r2SCAN+rVV10 run on hydroxylated α-Al2O3(0001), with 15.3 bridging OH per nm², surface O atom (bonded to 2 Al, and to Al of the adsorbate; accepting an H bond from O; level with the adsorbate-free surface's top heavy atom; one of 2 alike) beside the adsorbed product of the step O-H* + O-AlMe(OiPr)* → (O)2Al(OiPr)* + CH4 (earlier: AlMe2(OiPr) monomer binds at O-H and loses Me as CH4), coverage 0.73 per nm² (remark: the product may have lower forms) finished: min. O-Al bond distance = 1.77 angstrom, longest O-Al bond distance = 1.95 angstrom, O–Al(ads) bond length = 1.74 angstrom, H···A hydrogen-bond length (accepted from O) = 2.22 angstrom
r2SCAN with half a core hole run on underdense amorphous InGaZnO₄ of density 5.24 g/cm³, O atom (neighbours Ga at 1.86 Å (which has 4 O), Ga at 1.86 Å (4 O), In at 2.17 Å (5 O)), defect-free, melt-quenched sample 3, broadened by 1 eV, energy scale aligned to the experimental peak of ZnO (remark: not checked against measurements; a learned potential made the glass) finished: O K-edge XANES peak height (absolute cross section, peak 1 of 3) = 0.86 Mb, peak absorption cross section at the oxygen K edge (2nd peak out of 3) = 1.16 Mb, maximum cross-section of the 3rd of 3 peaks in the O K-edge absorption spectrum = 0.75 Mb
scalar-relativistic LDA run on free pair of neutral oxygen and magnesium atoms, lowest-energy state found, with respect to the isolated atoms (remark: not checked against measurements) finished: interaction energy ΔE_int at 0.07 Å = 12388.6 eV, interaction energy ΔE_int at 0.1 Å = 7341.7 eV, interaction energy ΔE_int at 0.125 Å = 5149.7 eV, interaction energy ΔE_int at 0.15 Å = 3798.8 eV, interaction energy ΔE_int at 0.2 Å = 2295.6 eV, interaction energy ΔE_int at 0.25 Å = 1501.8 eV
optB88-vdW//rev-vdW-DF2 run on Hf2Si (I4/mcm) (remark: not checked against measurements) finished: Gibbs energy of formation, harmonic approximation, 200 °C = -0.652 eV/atom, Gibbs energy of formation, harmonic approximation, 300 °C = -0.648 eV/atom, Gibbs energy of formation, harmonic approximation, 400 °C = -0.644 eV/atom
rev-vdW-DF2 run on elementary step SiOH* + * → OH* + Si* on Mo(321) (remark: this method missed its lab check) finished: activation barrier relative to the adsorbed reactant = 0.11 eV
ωB97M-V/SMD//B3LYP-D4 run on first transition state for B–N bond cleavage in B(OH)₂-NHSiH₃ (SiBN cluster model) by HF in water, 3 further explicit waters, etchant at 1 mol/L, associative path; at this point: B-F forms and H transfer finished: B–N(leaving group) Wiberg bond index = 0.94, IAO partial charge of the central B = 0.86 e, charge of the departing N atom in the intrinsic atomic orbital basis = -1.04 e, forming-bond B–F Wiberg index = 0.32
r2SCAN+rVV10 run on Co single atom + V_Se(top) in free-standing 1T-HfSe₂ monolayer (remark: not checked against measurements) finished: out-of-plane diffusion barrier across the sheet from the top side, from the landing site = 0.78 eV, bottom-to-top penetration barrier (E_b) from the as-landed adsorbed state = 1.27 eV
r2SCAN ΔSCF on r2SCAN+rVV10 geometries run on Ru(0001) with one hcp-bound O atom per four top-layer Ru atoms (2×2 periodicity), surface Ru atom (bonded to 9 Ru, and to C of the adsorbate; 1.2 Å below the adsorbate-free surface's top heavy atom) beside intact adsorbed Pt(MeCp)Me3, 0.99 nm⁻² coverage (remark: its lab check passed, but had no case like this; partly dissociated, with a bond stretched by over 18%) finished: Ru 3d5/2 XPS peak position on a Fermi-referenced binding-energy scale calibrated with one measured line = 279.58 eV, Ru 3d5/2 BE shift from the substrate signal = -0.42 eV, Ru 3d5/2 core-level shift excluding final-state screening, relative to the same line of the substrate = -0.38 eV, final-state (screening) contribution to the Ru 3d5/2 binding energy shift from the substrate line = -0.04 eV